Computed values

orthorhombic ordered Sn₀.₅Si₀.₅O₂ (C222₁) by r2SCAN -> lattice parameter a 7.209 Å, b-axis length 7.226 Å, lattice constant c 7.415 Å
tetragonal Ag6 In1 Sn1 (P4/mmm), Sn-site Zn, 1 in 4 by PBE (remark: doubtful) -> substitution energy 0.05 eV
monoclinic Mo2 Nb1 Si12 Ta1 Ti2 (C2) by PBE (remark: doubtful: it includes the strain energy of another functional's geometry) -> ΔH_mix relative to TiNbMoSi₆ (P2) and TiTaMoSi₆ (P2) -0.098 meV atom⁻¹
trigonal Al1 As3 Ga1 In1 (P3m1), (112̄0) surface, 6.2 Å film by HSEsol -> electron affinity 4.70 eV